First-principles data

crystal, symmetry, functional, result
C24H18N4, P-1, r2SCAN, r2SCAN gap without the coupling 2.42 eV
BaSr3Pt, Pmn21, r2SCAN+rVV10, states at the Fermi level per eV per atom of its element (Ba 5d) 0.85; states at the Fermi level per eV per atom of its element (Sr 4d) 0.45; states at the Fermi level per eV per atom of its element (Pt 5d) 0.042